Simulation summary

DFT-HSE06 gives a tetragonal intermetallic FePt2(001) slab (space group I41/amd, No. 141) (23.0 Å thick) a calculated E_gap of 0.00 eV. r2SCAN+D3(BJ)-ATM gives a Zn atom occupying a Nb lattice site in B-Nb2O5 (substituted fraction x = 1/8) a M_tot per cell of 3 μ_B and a largest single-site spin moment (m_max) of 1.218 μ_B. HSE03 predicts that a neutral native Hg interstitial in trigonal magnesium mercury zinc telluride (MgHg3Zn2Te6) (space group P3m1, No. 156) (cell size N_atoms = 36) has a calculated largest energy gap near the Fermi level of 0.412 eV and a calculated energy of the lowest unoccupied state relative to the highest occupied state of 0.412 eV. DFT-HSE06 predicts that a (110) film of MgTiCuIn (about 11 Å thick, with Sn for the outermost In) has a DOS within ~0.2 eV of E_F of 0.356 states/eV per atom, a degree of spin polarisation around E_F of -16.70 % and a largest single-site spin moment (m_max) of 1.167 μ_B.